Computed values

Calculations on the (110) surface of Ir2Rh [P4/mmm] (7.6 Å film) with HSE (remark: doubtful: it includes the strain energy of another functional's geometry) yield a surface energy per unit area of 3.29 J/m2.